First-principles data

## monoclinic Se3 Y1 Zr1(010) surface [P2_1/m, #11], film 5.7 angstroms in thickness
PET-MAD-S 1.6 (machine-learned potential) results
surface energy γ: 0.9 J m-2

## hexagonal Co1 Cu1 Ru2(11-20) surface [P-6m2, #187], film 6.5 angstroms in thickness
r²SCAN results
surface energy γ: 2.4 J m-2

## hexagonal Fe6 Ge2 Si1(10-10) surface [P-62m, #189], film 22.3 angstroms in thickness
GGA-PBEsol results
surface energy γ: 2.1 J m-2

## LaAu2AgAl2 [P-3m1], (10-10) surface, 11.5 Å film
PET-OMAD-S (machine-learned potential) results
surface energy γ: 1.3 J m-2

## tetragonal Ag2 Au2 La1(100) surface [I4/mmm, #139], film 6.0 angstroms in thickness
HSE results
remark: doubtful: it includes the strain energy of another functional's geometry
surface energy γ: 1.0 J m-2

## orthorhombic Be1 Hg2 Te3(100) surface [Cmc2_1, #36], film 19.6 angstroms in thickness
r²SCAN+rVV10 results
remark: doubtful: it includes the strain energy of another functional's geometry
surface energy γ: 0.3 J m-2

## CaRh2B2 [Fddd], (010) surface, 6.9 Å film
r²SCAN results
surface energy γ: 1.8 J m-2

## orthorhombic Ni1 Pd2(001) surface [Immm, #71], film 12.2 angstroms in thickness
r²SCAN results
surface energy γ: 1.8 J m-2

## hexagonal Cu1 Sc3 Si2 Zn3(10-10) surface [P-62m, #189], film 22.1 angstroms in thickness
PET-OMat-S (machine-learned potential) results
surface energy γ: 1.5 J m-2

## orthorhombic In1 Zr5(010) surface [Cmmm, #65], film 20.4 angstroms in thickness
HSE results
remark: doubtful: it includes the strain energy of another functional's geometry
surface energy γ: 1.8 J m-2

## LaAuGaAl2 [Imm2], (100) surface, 6.5 Å film
HSE03 results
remark: doubtful: it includes the strain energy of another functional's geometry
surface energy γ: 1.2 J m-2

## LaPd4Sn2 [P42/mnm], (001) surface, 10.6 Å film
GGA-PBEsol results
surface energy γ: 1.4 J m-2

## SrCa2Au3 [P4/mmm], (110) surface, 5.1 Å film
r²SCAN+SOC results
remark: doubtful: it includes the strain energy of another functional's geometry
surface energy γ: 0.6 J m-2

## trigonal Al1 Co4 W1(10-10) surface [P-3m1, #164], film 12.0 angstroms in thickness
r²SCAN+rVV10 results
surface energy γ: 2.7 J m-2

## tetragonal As2 Cu1 Pt1 Sr1(100) surface [P4/nmm, #129], film 6.5 angstroms in thickness
r²SCAN results
surface energy γ: 0.9 J m-2

## trigonal Nb2 Ta6 Ti1(10-10) surface [P-3m1, #164], film 8.0 angstroms in thickness
optB88-vdW results
remark: doubtful: it includes the strain energy of another functional's geometry
surface energy γ: 2.6 J m-2

## TiSi [Cmmm], (100) surface, 16.2 Å film
rVV10 results
surface energy γ: 1.7 J m-2

## orthorhombic Ge1 Ni5(110) surface [Cmme, #67], film 6.0 angstroms in thickness
HSE results
remark: doubtful: it includes the strain energy of another functional's geometry
surface energy γ: 1.3 J m-2

## tetragonal Ag1 Au1 Hf1 Zr1(110) surface [P4mm, #99], film 4.9 angstroms in thickness
r²SCAN+SOC results
surface energy γ: 1.6 J m-2

## rhombohedral Ir2 Ni1 Pd1(11-20) surface [R-3m, #166], film 5.4 angstroms in thickness
vdW-DF-cx results
remark: doubtful: it includes the strain energy of another functional's geometry
surface energy γ: 3.3 J m-2

## TaNi2Ga [Fm-3m], (110) surface, 10.4 Å film
HSE results
remark: doubtful: it includes the strain energy of another functional's geometry
surface energy γ: 2.2 J m-2

## tetragonal Ba1 Ga1 Pt1(100) surface [P4/nmm, #129], film 11.6 angstroms in thickness
SevenNet-l3i5 (machine-learned potential) results
surface energy γ: 0.5 J m-2

## monoclinic CdC4N2H4Cl2(100) surface [C2/m, #12], film 5.8 angstroms in thickness
r²SCAN+SOC results
surface energy γ: 0.1 J m-2

## monoclinic As1 Se3 Tl1(100) surface [P2_1, #4], film 19.1 angstroms in thickness
BEEF-vdW results
remark: doubtful: it includes the strain energy of another functional's geometry
surface energy γ: 0.3 J m-2